Computed values

Formula & Symmetry & Theory & Result \\
\hline
La6In2O & Fm-3m & linear response in PBEsol & dimensionless e-ph coupling constant 1.25 \\
ScTe & P63/mmc & Eliashberg theory (on r²SCAN's linear response, with PBEsol's spin-orbit correction) & γ (r2SCAN, with SOC correction if any) 4.40 mJ/(mol K²); superconducting transition temperature from anisotropic Eliashberg theory in r2SCAN, including any correction for spin-orbit coupling 0.3 K; electron-phonon mass enhancement parameter λ at the r2SCAN level, after any spin-orbit coupling correction 0.38; r2SCAN superconducting transition temperature from isotropic Eliashberg theory including any spin-orbit correction 0.1 K; clean-limit London penetration depth (r2SCAN, with any spin-orbit correction) 104 nm; intrinsic coherence length ξ$_0$ (r²SCAN, SOC-corrected where applicable) 1934 nm \\